{"formula": "film of cubic TmAu (110) on α-GaGeTe (0001)", "xc": "r²SCAN+rVV10 with HSE06 band edges", "remark": "this method failed a lab check: a barrier's change between two metals on one substrate; 4f levels left out", "n-type Schottky barrier [eV]": 0.33, "p-type Schottky barrier [eV]": 0.47}
{"formula": "Au (111)/ZnF2 (100) interface", "xc": "r²SCAN+rVV10 with HSE06 band edges", "n-type Schottky barrier [eV]": 1.10}
{"formula": "cubic K2SnCl6 (110) grown on half-Heusler LiZnP (110)", "xc": "r²SCAN+rVV10 with HSE06 band edges", "ΔEv (K2SnCl6 relative to LiZnP) [eV]": -3.54, "ΔEc (K2SnCl6 relative to LiZnP) [eV]": -1.70}
{"formula": "rock-salt ThP (100)/kesterite Cu2ZnGeTe4 (001) interface", "xc": "r²SCAN+rVV10", "remark": "this method failed a lab check: work of separation", "work of separation [J/m2]": 1.55}